Computed values

## CdSn$_{2}$O$_{3}$, atomically thin sheet, keeping the MgSn$_{2}$O$_{3}$ lattice
GGA-PBE results
IP: 4.71 eV

## InAlB$_{2}$N$_{4}$ (P3m1, No. 156), keeping the GaAlB$_{2}$N$_{4}$ lattice
rev-vdW-DF2 results
density of states within about 0.2 eV of the Fermi energy: 0.059 states/eV per atom

## Mo$_{2}$SSe$_{2}$Te (P3m1, No. 156), +0.8% (0001) biaxial strain
PBE0@PBE results
computed E$_{g}$ (direct): 1.981 eV

## PtPdSe3S (P21)
rev-vdW-DF2 results
hole effective mass m$_{h}$* harmonically averaged over directions: 0.616 m_e

## Al$_{2}$PN (P-4m2, No. 115), keeping the Ga$_{2}$PN lattice
GGA-PBEsol results
total DOS at the Fermi energy: 0.096 states/eV per atom

## strontium titanium oxide (R3m, No. 160)
GGA-PBEsol results
cell parameter a: 5.515 Å
length of lattice vector c: 6.757 Å
density: 5.136 g/cm³
average distance from each atom to its closest neighbor: 2.082 Å
d$_{min}$(Ti–any atom): 1.922 Å
lab value: SrTiO3 (Pm-3m): density = 5.13 g/cm³ (specific gravity)

## Mo4SSe7 (P3m1), +1% biaxial strain in the (0001) plane
LDA results
electron band mass: 0.69 m_e

## Cd5HgS6 (P3m1), +3.38% shear strain between [0001] and [11-20]
Stillinger-Weber (force field) results
strain energy per atom: 3.120 meV atom⁻¹
shearing stress (τ): 1.178 GPa